When the (11-20) surface of CuPt-ordered In2PAs [R3m] (4.2 Å film) is calculated with PBE, the computed smallest direct gap is 1.791 eV.
When rhombohedral AlInCdO<sub>4</sub> [#160] is calculated with RPBE, the computed smallest direct gap is 1.177 eV.